crystal & space group & theory & result \\
\hline
K$_2$LiBO$_3$ & C2, No. 5 & r2SCAN & elastic modulus c$_{44}$ 11.8 GPa; elastic modulus c$_{55}$ 24.2 GPa; elastic modulus c$_{66}$ 33.3 GPa; elastic modulus c$_{15}$ -12.3 GPa; elastic modulus c$_{25}$ -3.3 GPa; elastic modulus c$_{35}$ -7.1 GPa \\
MgGa2SnN4 & I-42m & r2SCAN & elastic modulus c$_{11}$ 221 GPa; elastic modulus c$_{12}$ 132 GPa; elastic modulus c$_{13}$ 133 GPa; elastic modulus c$_{33}$ 236 GPa; elastic modulus c$_{44}$ 123 GPa; elastic modulus c$_{66}$ 127 GPa \\
Bi$_3$MnO$_7$ & Pm, No. 6 & r2SCAN+U and HSE06 & elastic modulus c$_{44}$ 54.5 GPa; elastic modulus c$_{55}$ 42.8 GPa; elastic modulus c$_{66}$ 57.0 GPa; elastic modulus c$_{15}$ -2.5 GPa; elastic modulus c$_{25}$ -16.2 GPa; elastic modulus c$_{35}$ -9.8 GPa \\
stillwellite-type PrGeBO$_5$ & P3$_1$, No. 144 & r2SCAN & elastic modulus c$_{15}$ 0.1 GPa \\
La$_3$MnGaSe$_7$ & P6$_3$, No. 173 & r2SCAN+rVV10 and HSE06 & elastic modulus c$_{11}$ 93.4 GPa; elastic modulus c$_{12}$ 30.1 GPa; elastic modulus c$_{13}$ 44.9 GPa; elastic modulus c$_{33}$ 61.5 GPa; elastic modulus c$_{44}$ 32.5 GPa \\
Ag$_2$In$_2$SiS$_6$ & Cc, No. 9 & r2SCAN & elastic modulus c$_{46}$ -3.5 GPa \\
Pb4Zr3TiO12 & Cm & r2SCAN & elastic modulus c$_{11}$ 183 GPa; elastic modulus c$_{12}$ 72.5 GPa; elastic modulus c$_{13}$ 107 GPa; elastic modulus c$_{22}$ 238 GPa; elastic modulus c$_{23}$ 99.6 GPa; elastic modulus c$_{33}$ 161 GPa \\
Ga$_4$SnO$_7$ & Pmn2$_1$, No. 31 & r2SCAN & elastic modulus c$_{11}$ 98.1 GPa; elastic modulus c$_{12}$ 31.0 GPa; elastic modulus c$_{13}$ 17.0 GPa; elastic modulus c$_{22}$ 103 GPa; elastic modulus c$_{23}$ 15.9 GPa; elastic modulus c$_{33}$ 67.3 GPa \\
SrZnOSe & Cmc2$_1$, No. 36 & r2SCAN & elastic modulus c$_{11}$ 111 GPa; elastic modulus c$_{12}$ 53.6 GPa; elastic modulus c$_{13}$ 23.2 GPa; elastic modulus c$_{22}$ 82.6 GPa; elastic modulus c$_{23}$ 34.5 GPa; elastic modulus c$_{33}$ 146 GPa \\
AgZnInTe$_3$ & Cm, No. 8 & r2SCAN+rVV10 and r2SCAN & elastic modulus c$_{46}$ -5.0 GPa \\
ZnGaAlSe$_4$ & I-4, No. 82 & r2SCAN & elastic modulus c$_{11}$ 65.1 GPa; elastic modulus c$_{12}$ 30.5 GPa; elastic modulus c$_{13}$ 34.8 GPa; elastic modulus c$_{33}$ 70.8 GPa; elastic modulus c$_{44}$ 38.2 GPa; elastic modulus c$_{66}$ 36.9 GPa \\
AlAsO$_4$ & I-4, No. 82 & r2SCAN & elastic modulus c$_{16}$ -0.6 GPa \\
CaLaCrTaO$_6$ & Pc, No. 7 & r2SCAN+U and HSE06 & elastic modulus c$_{44}$ 69.2 GPa; elastic modulus c$_{55}$ 58.1 GPa; elastic modulus c$_{66}$ 86.3 GPa; elastic modulus c$_{15}$ -17.1 GPa; elastic modulus c$_{25}$ -10.5 GPa; elastic modulus c$_{35}$ 5.0 GPa \\
RhAsTe & P2$_1$3, No. 198 & r2SCAN & elastic modulus c$_{11}$ 275 GPa; elastic modulus c$_{12}$ 55.9 GPa; elastic modulus c$_{44}$ 70.4 GPa \\
Cd$_3$Se$_2$S & Cc, No. 9 & r2SCAN+rVV10 and r2SCAN & elastic modulus c$_{46}$ -6.8 GPa \\
Sr$_2$ScAlO$_5$ & Ima2, No. 46 & r2SCAN & elastic modulus c$_{11}$ 188 GPa; elastic modulus c$_{12}$ 70.7 GPa; elastic modulus c$_{13}$ 58.8 GPa; elastic modulus c$_{22}$ 239 GPa; elastic modulus c$_{23}$ 86.0 GPa; elastic modulus c$_{33}$ 248 GPa \\